DFT results

With r2SCAN meta-GGA, we obtain for YMnFe4S4 [P2/m] a volume of 15.9 Å³ per atom.
With r2SCAN meta-GGA, we obtain for SiZr3 [Pm-3n, cubic] a volume of 20.1 Å³ per atom.
With r2SCAN meta-GGA, we obtain for YScSnI2 [P2/m] a density of 4.87 g/cm³, an energy above competing phases of 50 meV/atom and a cohesive energy of 3.98 eV/atom.
Calculations on AgBiNa2O4 [P2/m, monoclinic] with r2SCAN meta-GGA yield a volume of 14.1 Å³ per atom.
With r2SCAN+rVV10, we obtain for AsLaPt [I41md, tetragonal] a volume of 22.5 Å³ per atom.
With r2SCAN+rVV10, we obtain for I6VZr2 [R-3m, rhombohedral] a volume of 31.1 Å³ per atom.
With r2SCAN+rVV10, we obtain for Cs3SSe2 [P-62m, hexagonal] a density of 3.91 g/cm³, an energy above competing phases of 21 meV/atom and a cohesive energy of 2.95 eV/atom.
Calculations on Al4Ba2GeSi3 [P4mm, tetragonal] with r2SCAN meta-GGA yield a volume of 23.3 Å³ per atom.
With r2SCAN+U, we obtain for As2MnO7 [P21, monoclinic] a density of 4.00 g/cm³ and an energy above competing phases of 10 meV/atom.
With DFT (PBE), we obtain for Mn2Te3V [R3m, rhombohedral] a magnetic moment of 0.50 μB per atom.
Calculations on sodium dihydrogen phosphate [Fdd2, orthorhombic] with r2SCAN meta-GGA yield a bulk modulus of 34 GPa.
With r2SCAN+U, we obtain for HKMnO10P3 [P-1, triclinic] (remark: the magnetic order is undecided) a largest atomic moment of 3.39 μB, a magnetisation of 0.00 T and a lead of parallel spins over the best other order of 0.0 meV per magnetic atom.